First-principles data

## film of R-3m PtCoO2(0001) on Cmcm Ta3N5(001)
r2SCAN+rVV10 results
remark: this method failed a lab check: work of separation
work of separation per unit area: 3.76 J/m2

## Cmcm MgTi2O5(110) on Pna21 ZnGeN2(010)
r2SCAN+rVV10 with HSE06 band edges results
valence band step from ZnGeN2 to MgTi2O5: -1.67 eV
conduction band step from ZnGeN2 to MgTi2O5: -0.48 eV

## Fm-3m TaN(100)/Fd-3m C(111) stack
r2SCAN+rVV10 with HSE06 band edges results
remark: this method failed a lab check: a barrier's change between two metals on one substrate
n-type Schottky barrier height: 4.78 eV
p-type Schottky barrier height: 0.53 eV

## film of P6_3mc MgTe(10-10) on P-3m1 MgBr2(0001)
r2SCAN+rVV10 results
work of separation per unit area: 0.13 J/m2
smallest cross-interface atomic separation: 3.66 Å
dipole potential step across the interface: 0.19 eV

## Zr0.6Ba0.4O1.6/4H-SiC interface
r2SCAN with hybrid band edges results
remark: a learned potential made the glass
valence band offset (VBO, hole barrier): 2.03 eV

## Ir(001) on CaO(001)
r2SCAN+rVV10 results
metal–substrate distance: 2.50 Å

## V2Ga5/AlGaAs2(110)
DFT-r2SCAN results
interface energy E_int: 1.13 J/m2

## C49-TiSi2/Si(100), with Bi segregation
r2SCAN with HSE06 band edges results
remark: this method failed its lab check
n-type Schottky barrier height: 0.71 eV
p-type Schottky barrier height: 0.41 eV